At the r2SCAN+U+rVV10 level, tetragonal TiPbO2 [I-4m2] shows a volume of 18 Å³ per atom. According to r2SCAN+U, monoclinic VCrMnO6 [Pc] has a bulk modulus of 205 GPa. At the r2SCAN meta-GGA level, monoclinic Zr2Ba5P3 [P2_1/c] shows a formation energy of -0.9 eV per atom. At the r2SCAN meta-GGA level, tetragonal CoTh2C2 [I4/mmm] shows a magnetic moment of 0.0 μB per atom. According to r2SCAN+U, monoclinic TiSrBaF6 [C2/m] has a magnetic moment of 0.0 μB per atom. At the r2SCAN meta-GGA level, orthorhombic GaMg2SbN4 [Pmn2_1] shows a volume of 13 Å³ per atom. At the r2SCAN meta-GGA level, GeIr2O5 [Cc] shows a largest atomic moment of 0.05 μB, a magnetisation of 0.01 T and a size of the spin polarisation at Fermi level of 1 %. At the r2SCAN+rVV10 level, trigonal Au3Ba4Ra2Sb3(11-20) [P-3m1] shows a surface energy of 0.6 J/m². According to r2SCAN+rVV10, trigonal In2CoTe4 [P3m1] (remark: the magnetic order is undecided) has a largest atomic moment of 2.23 μB and a magnetisation of 0.00 T. According to r2SCAN meta-GGA, Sc4Mg3Ag3 [P21/m] has a magnetic moment of 0.0 μB per atom. According to r2SCAN+rVV10, CaBi(PO4)Cl2 [P-1] (remark: the crystal is unstable) has an energy to give off O2 of 4.39 eV per molecule. At the r2SCAN meta-GGA level, tetragonal NiMgLi2O4 [I4/mmm] shows a bulk modulus of 145 GPa. According to r2SCAN+DMFT at 600 K with a fixed double counting, paramagnetic, cubic Al3Co20B6 [Fm-3m] (double counting: fixed, bands: r2scan, kelvin: 600) has a paramagnet's gap by DMFT of 0.0 eV, a paramagnet's largest lasting local moment along one axis by DMFT of 0.44 μB and a largest instantaneous local moment along one axis by DMFT of 1.46 μB. At the r2SCAN meta-GGA level, trigonal WIn2N4 [P3_1] shows a density of 6.83 g/cm³, an energy above competing phases of 88 meV/atom and a cohesive energy of 4.73 eV/atom. According to HSEsol, monoclinic ZnK2Sb2Te5 [P2_1/m] (remark: the crystal is unstable) has an energy given off on taking up O2 of 4.32 eV per molecule. At the r2SCAN meta-GGA level, TiTa2AgZnSn2Ge [Cm] shows a formation energy of -0.1 eV per atom. At the r2SCAN meta-GGA level, GeVO4 [Cmmm] shows a volume of 10 Å³ per atom. At the r2SCAN+rVV10 level, TiSeF8 [P21/c] shows a calculated least direct gap of 4.32 eV. At the r2SCAN meta-GGA level, chalcopyrite BeGeN2 shows a magnetic moment of 0.0 μB per atom. At the r2SCAN+rVV10 level, Sr2HfS4 [I-42d] shows a density of 5.18 g/cm³, an energy above competing phases of 209 meV/atom and a cohesive energy of 5.29 eV/atom. At the r2SCAN meta-GGA level, trigonal Nb2Ti2TlK3Te8 [P-3m1] (remark: the magnetic order is undecided) shows a largest atomic moment of 0.91 μB, a magnetisation of 0.05 T, a size of the spin polarisation at Fermi level of 60 % and a lead of parallel spins over the best other order of 0.0 meV per magnetic atom. At the r2SCAN meta-GGA level, Cu3RuO5 [P21/c] shows a magnetic moment of 0.0 μB per atom. According to r2SCAN+U+rVV10, MnCrF7 [C2221] has a formation energy of -2.7 eV per atom. According to rev-vdW-DF2, monoclinic silicon telluride [C2/c] has a magnetic moment of 0.0 μB per atom.